First-principles data

lanthanum ruthenium silicide LaRu2Si2 (space group I4/mmm, No. 139), neutral missing Si atom, 25-atom cell, from the pure elements by PBEsol -> formation energy 4.8 eV
BaPbSSe (space group R3m, No. 160) by PBEsol (remark: doubtful: it includes the strain energy of another functional's geometry) -> formation energy -1.3 eV/atom
wurtzite-derived Zn3WN4 by PBEsol -> hole mass (harmonic mean over directions) 1.346 m_e
SnSi3Ge4 (space group Pmm2), neutral Si-on-Sn antisite, 32-atom cell, from the pure elements by PBEsol -> formation energy -0.1 eV